Within RPBE//rev-vdW-DF2, the decomposition of adsorbed TaF5 to adsorbed TaF4 and adsorbed F on silicon-terminated TaSi2(10-12) with 15.7 preadsorbed silicon atoms per square nanometer (slab cell with a surface area of 1.53 nm²) (remark: the layer has a lower arrangement that the search missed; the surface itself rearranges; the layer is metastable) is found to have an energy of the activated complex relative to the reactant in the gas phase of -0.10 eV and a coverage-induced shift of the transition-state energy from its clean-surface value, both relative to the gas phase of -0.80 eV.
the loss of one Cl atom from adsorbed MoOCl4 to the Mo(321) surface, leaving MoOCl3* and Cl*, at a boron precoverage of 16.2 atoms per nm² (slab cell with a surface area of 1.11 nm²) was studied in RPBE//rev-vdW-DF2 (remark: the search may have missed a lower arrangement of the layer; the top lies below the separated reactants or products), where its energy of the activated complex relative to the reactant in the gas phase equals -2.07 eV and its coverage-induced shift of the transition-state energy from its clean-surface value, both relative to the gas phase equals 2.53 eV.